Q: What does HSE06 on r2SCAN geometries give for an O atom (bonded to 4 Zn; 3.70 Å from the defect) at an O vacancy holding two H (charge +2; as one H on metal and a hydroxyl; the missing O was bonded to 1 Ga and 3 Zn; nearest metals Ga at 1.7 Å, Zn at 2.1 Å, Zn at 2.1 Å, Zn at 2.3 Å and Zn at 3.4 Å) in amorphous ternary oxide containing gallium and zinc in a mole ratio of 1 to 5 (remark: such values missed their lab check; a learned potential made the glass; the sign means little, as η is near 1)?
A: The nuclear quadrupole coupling constant C_Q of ¹⁷O is -1.41 MHz.

Q: What does r2SCAN with semicore states give for an O atom (bonded to 2 Ga and 2 Zn at 1.87 to 2.23 Å) in amorphous InGaZnO_x (In/Ga/Zn molar ratio 1/4/1) (sample 6, generated by quenching, no defect introduced) (remark: such values missed their lab check; a learned potential made the glass)?
A: The nuclear quadrupole coupling constant C_Q of ¹⁷O is 4.11 MHz.

Task: estimate the LAK on r2SCAN geometries result for an O atom (bonded to 4 In; 3.86 Å from the defect) at interstitial H (charge +1; as a hydroxyl; nearest metals Zn at 2.4 Å, In at 2.6 Å, Zn at 2.7 Å, In at 2.7 Å and In at 2.8 Å) in amorphous ternary oxide containing indium and zinc in a mole ratio of 5 to 1 (remark: such values missed their lab check; a learned potential made the glass).
Answer: nuclear quadrupole coupling constant C_Q of ¹⁷O 1.02 MHz

Q: What does LAK on r2SCAN geometries give for an O atom (bonded to 2 Ga and 1 Zn at 1.82 to 1.94 Å) in amorphous InGaZnO_x (In/Ga/Zn molar ratio 2/1/3) (sample 3, generated by quenching, no defect introduced) (remark: such values missed their lab check; a learned potential made the glass)?
A: The nuclear quadrupole coupling constant C_Q of ¹⁷O is 4.82 MHz.